DFT results

r2SCAN+D3(BJ) predicts that a neutral hafnium vacancy defect in HfTe4Ti in No. 164 (36-atom supercell, referenced to the pure elements) has an E_f of 5.07 eV. r2SCAN+SOC predicts that a neutral Se vacancy (site 2 of 5) in a sheet of NbMo4SSe9 (30-atom cell, from the pure elements) (remark: doubtful: it includes the strain energy of another functional's geometry) has an E_f of 2.85 eV. DFT-LDA predicts that a neutral oxygen interstitial defect in P3RbZn4 in No. 166 (32-atom supercell, referenced to the pure elements) (remark: doubtful: it includes the strain energy of another functional's geometry) has an E_f of -2.69 eV. HSE06 hybrid DFT gives neutral zirconium on the indium site in C2InSZr4 in No. 187 (32-atom supercell, referenced to the pure elements) (remark: doubtful: it includes the strain energy of another functional's geometry) an E_f of 1.91 eV. SevenNet-l3i5 (machine-learned potential) gives a neutral cadmium vacancy defect (site 6 of 6) in Cd6S2SeTe3 in No. 156 (36-atom supercell, referenced to the pure elements) an E_f of 2.00 eV. GGA-PBEsol predicts that a neutral gallium vacancy defect (next to 4 As) in As3B4Ga2Sb3 in No. 156 (36-atom supercell, referenced to the pure elements) has an E_f of 1.42 eV. MACE-MPA-0 (machine-learned potential) gives neutral cobalt on the chromium site in CoCr3 in No. 223 (supercell of 32 atoms, under chromium-rich conditions) an E_f of -0.51 eV. BEEF-vdW predicts that a neutral Au vacancy (next to 8 Au and 4 Cu) in Au5Ag2Cu in C2/m (32-atom cell, from the pure elements) (remark: doubtful: it includes the strain energy of another functional's geometry) has an E_f of 0.15 eV. HSE06 hybrid DFT gives neutral copper on the gallium site (4-fold site) in Cu4Ga3La2Sn in No. 115 (30-atom supercell, referenced to the pure elements) (remark: doubtful: it includes the strain energy of another functional's geometry) an E_f of 0.64 eV. GGA-PBEsol predicts that a neutral sulfur vacancy defect in a sheet of Ga2STe (48-atom supercell, referenced to the pure elements) has an E_f of 3.31 eV. optB88-vdW predicts that a neutral S vacancy in H2ZnSO5 in C2/c (36-atom cell, from the pure elements) (remark: doubtful: it includes the strain energy of another functional's geometry) has an E_f of 11.85 eV. HSE06 hybrid DFT gives a neutral gallium vacancy defect (site 4 of 6) in AlAsGa6P6 in No. 160 (42-atom supercell, referenced to the pure elements) (remark: doubtful: it includes the strain energy of another functional's geometry) an E_f of 4.15 eV.